r²SCAN predicts that CaNiAl2 (Cmcm) has a shear modulus of 46.7 GPa, an E-modulus of 113 GPa, a Poisson's ratio of 0.21, a volumetric mass density of 3.40 g/cm3, a bulk modulus −V(∂P/∂V) of 60.1 GPa and a universal anisotropy of 0.64.
r2SCAN+U gives K2CrOF5 (Cmcm) a shear modulus of 10.3 GPa, an E-modulus of 26.8 GPa, a Poisson's ratio of 0.31, a volumetric mass density of 2.97 g/cm3, a bulk modulus −V(∂P/∂V) of 22.7 GPa and a universal anisotropy of 0.23.
r²SCAN predicts that Na2BaPa2O7 (I4/mmm) has a shear modulus of 45.9 GPa, an E-modulus of 117 GPa, a Poisson's ratio of 0.28, a volumetric mass density of 6.39 g/cm3, a bulk modulus −V(∂P/∂V) of 78.4 GPa and a universal anisotropy of 0.82.
r²SCAN gives Cs2Na2ThO4 (C2/m) a shear modulus of 20.7 GPa, an E-modulus of 53.1 GPa, a Poisson's ratio of 0.29, a volumetric mass density of 5.39 g/cm3, a bulk modulus −V(∂P/∂V) of 38.1 GPa and a universal anisotropy of 2.6.
r²SCAN predicts that Mg3AgZn8 (R3m) has a shear modulus of 44.5 GPa, an E-modulus of 113 GPa, a Poisson's ratio of 0.27, a volumetric mass density of 6.20 g/cm3, a bulk modulus −V(∂P/∂V) of 81.3 GPa and a universal anisotropy of 0.50.
r²SCAN gives Fe8Si2B3 (Pmmn) a shear modulus of 115 GPa, an E-modulus of 292 GPa, a Poisson's ratio of 0.26, a volumetric mass density of 6.89 g/cm3, a bulk modulus −V(∂P/∂V) of 206 GPa and a universal anisotropy of 0.20.
r²SCAN predicts that La2RuRh3Ge4 (P-4m2) has a shear modulus of 72.8 GPa, an E-modulus of 183 GPa, a Poisson's ratio of 0.26, a volumetric mass density of 8.69 g/cm3, a bulk modulus −V(∂P/∂V) of 125 GPa and a universal anisotropy of 0.28.
r²SCAN predicts that Pr2Mn2O3Se2 (I4/mmm) has a shear modulus of 44.5 GPa, an E-modulus of 114 GPa, a Poisson's ratio of 0.28, a volumetric mass density of 6.21 g/cm3, a bulk modulus −V(∂P/∂V) of 79.0 GPa and a universal anisotropy of 0.55.
r²SCAN gives L12 La3In (Pm-3m) a shear modulus of 23.3 GPa, an E-modulus of 57.6 GPa, a Poisson's ratio of 0.24, a volumetric mass density of 6.73 g/cm3, a bulk modulus −V(∂P/∂V) of 36.3 GPa and a universal anisotropy of 0.14.
r²SCAN predicts that CaCuScTe2Se (Cmcm) has a shear modulus of 28.8 GPa, an E-modulus of 72.9 GPa, a Poisson's ratio of 0.27, a volumetric mass density of 5.42 g/cm3, a bulk modulus −V(∂P/∂V) of 52.3 GPa and a universal anisotropy of 0.30.
r²SCAN predicts that CaMg2ZnF8 (Cmmm) has a shear modulus of 39.5 GPa, an E-modulus of 104 GPa, a Poisson's ratio of 0.32, a volumetric mass density of 3.47 g/cm3, a bulk modulus −V(∂P/∂V) of 96.6 GPa and a universal anisotropy of 2.1.
r2SCAN+rVV10 gives Rb3PaSn2S6 (C2/m) a shear modulus of 20.6 GPa, an E-modulus of 53.0 GPa, a Poisson's ratio of 0.29, a volumetric mass density of 4.48 g/cm3, a bulk modulus −V(∂P/∂V) of 41.5 GPa and a universal anisotropy of 1.4.